Computed values

Compound; Space group; System; Theory; Remark; Result; expt.
AuGaSSe; P63mc; on the lattice of InGaSSe; r2SCAN+D3(BJ); without LO-TO splitting; highest zone-center phonon frequency 298 cm-1; -
BeCuF4; P2_1/c, monoclinic; -; WC; doubtful: it includes the strain energy of another functional's geometry; formation energy -2.16 eV/atom; -
Fe2Ni2In; R-3m, rhombohedral; -; LDA; doubtful: it includes the strain energy of another functional's geometry; formation energy 0.09 eV/atom; -
zinc molybdate (ZnMoO4); P2_1/c, monoclinic; -1.5% biaxial strain in the (001) plane; HISS; -; calculated smallest direct gap 6.531 eV; unstrained ZnMoO4 (wolframite, P2/c): band gap 3.22 eV